First-principles data

Kr (Fm-3m), at 6 GPa by r2SCAN → onset of strong absorption (10 per μm) 9.412 eV, reflectance at 589 nm 5.644 %, refractive index at 589 nm 1.623, extinction coefficient at 589 nm 0.000, refractive index at 193 nm 1.763, extinction coefficient at 193 nm 0.000; vs measured: Kr (solid, Fm-3m) at ambient pressure: refractive index = 1.346 (at 546.1 nm, solid at the triple point)
orthorhombic GaZnTiMg (Pmmm) by HSE12 → density of states within about 0.2 eV of the Fermi level 0.274 states/eV per atom, mean Fermi velocity 7.640 10⁵ m/s
Si2CN4 (Aea2), -0.5% uniaxial strain along [010] by HSE06 → calculated band gap 5.77 eV
Ni5Si (C2/m) by SevenNet-l3i5 (machine-learned potential) → energy of formation -0.29 eV/atom